DFT results

According to v2-sregTM, CrFe5Zn2 (I4/mmm, no. 139) (remark: doubtful) has a magnetic moment of 0.6 Bohr magnetons per atom. According to r2SCAN+SOC, Ta3V2CN4 (P3m1, no. 156) has an average volume per atom of 10 Å3/atom. According to DFT-LDA, Ag2HgSnS2Se2 (C2, no. 5) has a reflectance at 589 nm of 27.92 %, a refractive index at 589 nm of 2.793, an Im(ñ) at 589 nm of 1.055, a refractive index at 193 nm of 1.981 and an Im(ñ) at 193 nm of 1.810. According to PET-MAD-S 1.6 (machine-learned potential), HfTiZr2Ta4Ge4 (P4mm, no. 99) (-2% uniaxial strain parallel to [100]) has an average volume per atom of 18 Å3/atom. At the GGA-PBEsol level, Mg3STe2 (Imm2, no. 44) shows an average volume per atom of 29 Å3/atom. According to HSE06+D3(BJ), Hf2ZrSe4Te2 (C2/m, no. 12) (remark: doubtful: it includes the strain energy of another functional's geometry) has an E_form of -1.3 eV/atom. At the GGA-PBEsol level, rhodochrosite (MnCO3) (-1% uniaxial strain parallel to [0001]) shows a magnetic moment of 0.0 Bohr magnetons per atom. At the r²SCAN level, Pb3Mg2Se5 (R-3m, no. 166) shows an average volume per atom of 26 Å3/atom. According to GGA-PBEsol, RuNi2Pt2Pd (P4/mmm, no. 123) (under biaxial strain of -1% in the (001) plane) has an a of 2.664 angstrom, a cell parameter along the c axis of 11.06 angstrom, a density ρ of 15.14 g cm⁻³, a mean nearest-neighbour (NN) spacing of 2.614 angstrom, a shortest Ru–neighbor distance in the first coordination shell of 2.664 angstrom and a longest center-to-vertex distance in the Ru coordination polyhedron of 2.695 angstrom. According to GGA-PBEsol, ScZrP2 (Imma, no. 74) has an E_form of -1.5 eV/atom. According to HSE, Nb3Pt2 (I4/mmm, no. 139) (remark: doubtful: it includes the strain energy of another functional's geometry) has an E_form of -0.5 eV/atom. According to PET-MAD-S 1.6 (machine-learned potential), In2Sb2Se3Te3 (Imm2, no. 44) has a lowest q = 0 optical phonon frequency ν_opt (minus sign if imaginary) of -55.11 cm-1. According to r2SCAN+rVV10, Mg2V2O7 (P-1, no. 2) (+1% uniaxial strain parallel to [010]) (remark: doubtful) has a hole effective mass mh* harmonically averaged over directions of 2.488 m₀. At the GGA-PBEsol level, Co4RhNiAl6 (Imm2, no. 44) (+1% uniaxial strain parallel to [001]) shows an average volume per atom of 12 Å3/atom. According to HSE, Mg3Y2Co2 (Cmmm) (+1.2% shear strain between [100] and [010]) has a N(E) within ~0.2 eV of EF of 0.344 states/eV per atom, an energy difference ΔE with respect to the unstrained lattice of 0.359 meV/atom and a τ of 0.421 GPa. According to GGA-PBEsol, LuSb2O4Cl (P4/mmm, no. 123) has an E_form of -2.1 eV/atom.